{"compound": "KNa3SiCN4", "space_group": "Cm", "method": "DFT (LDA)", "remark": "doubtful: it includes the strain energy of another functional's geometry", "ΔE_mix vs. C2/m K₄SiCN₄ and C2/m Na₄SiCN₄ [meV/atom]": 15.78}